Calculated properties

| compound | space group | system | theory | remark | result |
|---|---|---|---|---|---|
| AgFeBr₂I₂ | C2, #5 | - | HSE06 | - | calculated Eg 2.37 eV |
| Pb₄CaTe₅ | R3̄m, #166 | - | SevenNet-l3i5 (machine-learned potential) | - | bulk modulus K 36 GPa |
| AuBGeS₄ | I4̄, #82 | - | PET-MAD-S 1.6 (machine-learned potential) | - | GH 20.87 GPa; aggregate Young's modulus Y (VRH) 56.67 GPa; C11 96.88 GPa; C12 48.57 GPa; C13 55.91 GPa; C33 83.04 GPa |
| RhPd₃ | Pmmn, #59 | on the lattice of RhNi3 | r2SCAN | - | Debye temperature ΘD from the average sound velocity 434.1 K |
| ScWRu | Imma, #74 | - | PBEsol | doubtful | mean NN distance 2.715 angstrom; unit-cell edge length c 7.088 angstrom |
| InGa₄AlN₆ | P3, #143 | - | PET-OMAD-S (machine-learned potential) | - | E_form -0.65 eV atom⁻¹ |
| Sc₃AlO | Pm3̄m, #221 | - | MACE-MPA-0 (machine-learned potential) | without LO-TO splitting | highest phonon wavenumber at q = 0 (without LO–TO splitting) 426 cm-1 |
| TiPdAu₆ | C2/m, #12 | - | SevenNet-0 (machine-learned potential) | - | E_form -0.24 eV atom⁻¹ |
| Ge4SnSTe2Se2 | C2/m | - | PBEsol | - | average volume per atom 23.8 Å³ per atom |
| K₂PbF₂I₄ | I4/mmm, #139 | - | SCAN+rVV10 | - | calculated Eg 0.63 eV |
| Ga₂In₂Se₃Te₃ | P2/m, #10 | - | rVV10 | - | E_form -0.30 eV atom⁻¹ |
| Cs₄RbAuO₂S | P4/mmm, #123 | - | PBEsol | - | E_form -1.03 eV atom⁻¹ |